r2SCAN+rVV10 run on In5SnBi2 in Pbam finished: spectral position of the reflectivity minimum = 570 nm, R_min at the reflectivity dip = 80 %
r²SCAN run on Hg3Gd in P6_3/mmc, No. 194 finished: interband contribution to ε2 at 3 eV = 11, interband contribution to ε2 at 5 eV = 4.9
r²SCAN run on AlSc2Ge2 in P4/mbm, No. 127 finished: Drude plasma frequency = 2.98 eV, rms Fermi velocity ⟨v_F²⟩^(1/2) = 4.05 ×10⁵ m/s, product of resistivity and mean free path = 23.9 ×10⁻¹⁶ Ω m², lowest Drude plasma frequency = 2.83 eV, maximum plasma energy ħω_p = 3.28 eV, product of bulk resistivity and mean free path (ρ0λ) along the optimal axis = 20.0 ×10⁻¹⁶ Ω m²
r²SCAN run on Cr2NiRh6 in Fmmm finished: calculated VBM–CBM gap = 0.00 eV
r²SCAN run on AgPd3S in Pma2, No. 28 finished: small-sphere absorption in water over the 400–700 nm range = 21 μm²/μm³, small-sphere absorption in water over the 700–1350 nm range = 7.4 μm²/μm³
r2SCAN+rVV10 run on HfCu2KBr8 in P-1, No. 2 finished: distance between the nearest copper and bromine atoms = 2.35 angstrom, distance between the nearest hafnium and bromine atoms = 2.56 angstrom, distance between the nearest potassium and bromine atoms = 3.20 angstrom
r²SCAN run on LaIrPdP2 in P4/nmm finished: Drude plasma frequency = 4.27 eV, rms Fermi velocity ⟨v_F²⟩^(1/2) = 5.99 ×10⁵ m/s, product of resistivity and mean free path = 16.6 ×10⁻¹⁶ Ω m², lowest Drude plasma frequency = 2.70 eV, maximum plasma energy ħω_p = 4.87 eV, product of bulk resistivity and mean free path (ρ0λ) along the optimal axis = 12.6 ×10⁻¹⁶ Ω m²
r²SCAN run on AuRuNb2 in I4/mmm, No. 139 finished: size of the Ru NMR quadrupolar coupling CQ = 18.4 MHz, highest pure quadrupole resonance frequency of ruthenium = 5.51 MHz
r2SCAN+U run on Pu2ScBa3O9 in P3m1, No. 156 finished: Ba 5p orbital occupancy per atom = 5.9, band center ε_5p − E_VBM of occupied Ba states = -12.12 eV, Sc 3d orbital occupancy per atom = 1.2, band center ε_3d − E_VBM of occupied Sc states = -3.13 eV, Pu 6d orbital occupancy per atom = 1.5, band center ε_6d − E_VBM of occupied Pu states = -3.68 eV
r²SCAN run on AuAg6Mg in P4/mmm, No. 123 finished: Ag 4d orbital occupancy per atom = 9.9, EF-referenced center of mass of the occupied Ag 4d partial DOS = -4.96 eV, Au 5d orbital occupancy per atom = 9.8, EF-referenced center of mass of the occupied Au 5d partial DOS = -4.34 eV
r²SCAN run on Sn2Ni2Nd in P4/nmm, No. 129 finished: Nd 5d orbital occupancy per atom = 2.3, EF-referenced center of mass of the occupied Nd 5d partial DOS = -2.32 eV, Ni 3d orbital occupancy per atom = 8.9, EF-referenced center of mass of the occupied Ni 3d partial DOS = -1.77 eV, Sn 5s orbital occupancy per atom = 1.4, EF-referenced center of mass of the occupied Sn 5s partial DOS = -7.85 eV
r²SCAN run on Sr5Si6 in Cmmm finished: Bader volume averaged over Sr sites = 21.0 Å3, Bader volume averaged over Si sites = 30.7 Å3